DFT results

LaNi₉In₂ [P4/mbm, tetragonal]
functional: r²SCAN
log moment slope with log volume: 1.84
hydrostatic bulk modulus: 146 GPa